1. P_Si at the Ti₃SiC₂(0001)/4H-SiC(0001) interface, 0.76×10¹⁴ per cm²: DFT-r2SCAN (remark: carriers limit the shift; an idealized interface; this method failed its lab check on Si and Ge) ΔΦBn (doped − undoped) -0.15 eV
2. W in place of Ni at the interface of NiSi(001) on Si(001), 0.56×10¹⁴ per cm²: DFT-r2SCAN (remark: an idealized interface; this method failed its lab check) ΔΦBn (doped − undoped) -0.05 eV
3. N in place of Si at the interface of WSi2(110) on Si(001), 1.12×10¹⁴ per cm²: DFT-HSE06 (remark: another sort of site lies lower; a coarse k-mesh; an idealized interface; the same calculation in r2SCAN failed its lab check) ΔΦBn (doped − undoped) 0.14 eV
4. C-doped HfSi₂(010)/Si(001) interface (C on Si site), 1.69×10¹⁴ per cm²: DFT-r2SCAN (remark: another sort of site lies lower; a lone dopant may differ; an idealized interface; this method failed its lab check) ΔΦBn (doped − undoped) 0.12 eV
5. Ga-doped NiGe(212)/Ge(001) interface (Ga on Ge site), 1.55×10¹⁴ per cm²: DFT-r2SCAN (remark: the Fermi level reaches a band edge; an idealized interface; this method failed its lab check) ΔΦBn (doped − undoped) 0.01 eV
6. Se-for-Si substitution at the C49-TiSi₂(131)//Si(111) interface, 0.65×10¹⁴ per cm²: DFT-r2SCAN (remark: a nearly equal site gives another shift; an idealized interface; this method failed its lab check) ΔΦBn (doped − undoped) -0.18 eV
7. Co in place of Ni at the interface of NiSi(001) on Si(001), 1.12×10¹⁴ per cm²: DFT-r2SCAN (remark: an idealized interface; this method failed its lab check) ΔΦBn (doped − undoped) -0.03 eV
8. Cl interstitial at the C49-TiSi₂(021)/Si(110) interface, 1.19×10¹⁴ per cm²: DFT-r2SCAN (remark: another sort of site lies lower; an idealized interface; this method failed its lab check) ΔΦBn (doped − undoped) -0.12 eV
9. Bi_Ge or Bi_Si substitutional defect at the C49-TiSi₂(010)/Si₀.₅Ge₀.₅(001) interface, 0.81×10¹⁴ per cm²: DFT-r2SCAN (remark: an idealized interface; this method failed its lab check) ΔΦBn (doped − undoped) 0.03 eV
10. P-doped Er₃Si₅(112̄1)/Si(001) interface (P on Si site), 0.42×10¹⁴ per cm²: DFT-r2SCAN (remark: an idealized interface; this method failed its lab check) ΔΦBn (doped − undoped) -0.01 eV
11. Se-doped Er₃Si₅(0001)/Si(111) interface (Se on Si site), 1.3×10¹⁴ per cm²: DFT-HSE06 (remark: a coarse k-mesh; this method puts another site lower; a lone dopant may differ; an idealized interface; the same calculation in r2SCAN failed its lab check) ΔΦBn (doped − undoped) -0.02 eV
12. Sb-doped PtGe₂(100)/Ge(001) interface (Sb on Ge site), 0.78×10¹⁴ per cm²: DFT-r2SCAN (remark: the Fermi level reaches a band edge; an idealized interface; this method failed its lab check) ΔΦBn (doped − undoped) -0.01 eV
13. As substituting for Si at the Pt₂Si(001)/Si(001) interface, 1.69×10¹⁴ per cm²: DFT-HSE06 (remark: the Fermi level reaches a band edge; an idealized interface; the same calculation in r2SCAN failed its lab check) ΔΦBn (doped − undoped) -0.29 eV
14. Al-doped TiSi(010)/Si(110) interface (Al on Si site), 1.59×10¹⁴ per cm²: DFT-HSE06 (remark: an idealized interface; the same calculation in r2SCAN failed its lab check) ΔΦBn (doped − undoped) 0.16 eV
15. oxygen in an interstitial site at the interface of a CoSi₂(111) film on Si(111) with type-B orientation, 0.65×10¹⁴ per cm²: DFT-r2SCAN (remark: an idealized interface; this method failed its lab check) ΔΦBn (doped − undoped) 0.00 eV
16. Bi-doped WSi₂(110)/Si(111) interface (Bi on Si site), 0.49×10¹⁴ per cm²: DFT-r2SCAN (remark: an idealized interface; this method failed its lab check) ΔΦBn (doped − undoped) -0.16 eV
17. N in place of Si at the interface of C49-TiSi2(010) on Si(001), 0.84×10¹⁴ per cm²: DFT-r2SCAN (remark: another sort of site lies lower; an idealized interface; this method failed its lab check) ΔΦBn (doped − undoped) 0.03 eV
18. Te-doped NiSi(100)/Si(111) interface (Te on Si site), 1.3×10¹⁴ per cm²: DFT-r2SCAN (remark: an idealized interface; this method failed its lab check) ΔΦBn (doped − undoped) 0.01 eV
19. Cu interstitial at the C49-TiSi₂(021)/Si(110) interface, 1.19×10¹⁴ per cm²: DFT-r2SCAN (remark: another sort of site lies lower; an idealized interface; this method failed its lab check) ΔΦBn (doped − undoped) -0.11 eV
20. Al-doped ScSi(010)/Si(001) interface (Al on Si site), 0.42×10¹⁴ per cm²: DFT-r2SCAN (remark: a nearly equal site gives another shift; the Fermi level reaches a band edge; an idealized interface; this method failed its lab check) ΔΦBn (doped − undoped) 0.00 eV
21. Sb in place of Si at the interface of Ti5Si3(0001) on Si(111), 1.95×10¹⁴ per cm²: DFT-HSE06 (remark: a lone dopant may differ; an idealized interface; the same calculation in r2SCAN failed its lab check) ΔΦBn (doped − undoped) -0.25 eV
22. As-doped NiGe(010)/Ge(001) interface (As on Ge site), 1.55×10¹⁴ per cm²: DFT-HSE06 (remark: a coarse k-mesh; an idealized interface; the same calculation in r2SCAN failed its lab check) ΔΦBn (doped − undoped) -0.05 eV
23. Sn in place of Si at the interface of C49-TiSi2(010) on Si(001), 1.69×10¹⁴ per cm²: DFT-HSE06 (remark: an idealized interface; the same calculation in r2SCAN failed its lab check) ΔΦBn (doped − undoped) 0.12 eV
24. interstitial O at the TiSi(001)/Si(111) interface, 1.95×10¹⁴ per cm²: DFT-r2SCAN (remark: an idealized interface; this method failed its lab check) ΔΦBn (doped − undoped) -0.06 eV